DFT results

HISS run on O vacancy whose neighbors include 2 N in place of 2 O, near the interface of a-HfO₂ on a-In₂O₃, 1.3 Å into the a-In₂O₃ from interface 1 (remark: one site in one model; a nearby site is lower; a lower state of another sort isn't counted; a lower structure may be missing; not checked against measurements) finished: passivation reaction energy (negative if exothermic) exchanging atoms with N2 molecules and O2 molecules (Fermi level at mid-gap of amorphous In2O3) = 8.07 eV
HISS run on O vacancy whose neighbors include 2 N in place of 2 O, near the interface of a-Al₂O₃ on a-In₃GaZn₂O₈, 0.4 Å into the a-Al₂O₃ from interface 1 (remark: one site in one model; a lower structure may be missing; not checked against measurements) finished: passivation reaction energy (negative if exothermic) exchanging atoms with N2 molecules and O2 molecules (Fermi level at mid-gap of amorphous In3GaZn2O8) = 9.91 eV
DFT (r2SCAN) run on O vacancy whose neighbors include 2 N in place of 2 O, near the interface of a-SiO₂ on a-InGaZnO₄, 1.3 Å into the a-InGaZnO₄ from interface 1 (remark: one site in one model; a lower structure may be missing; includes a wider rearrangement of the stack; an unsure charge correction; not checked against measurements) finished: passivation reaction energy (negative if exothermic) exchanging atoms with N2 molecules and O2 molecules (Fermi level at mid-gap of amorphous InGaZnO4) = 9.06 eV
HISS run on O vacancy whose neighbors include 2 N in place of 2 O, near the interface of a-HfO₂ on a-InGa₃Zn₂O₈, 0.7 Å into the a-InGa₃Zn₂O₈ from interface 1 (remark: one site in one model; a nearby site is lower; a lower state of another sort isn't counted; a lower structure may be missing; the defect moves or rebonds away from this site; includes a wider rearrangement of the stack; not checked against measurements) finished: passivation reaction energy (negative if exothermic) exchanging atoms with N2 molecules and O2 molecules (Fermi level at mid-gap of amorphous InGa3Zn2O8) = 6.00 eV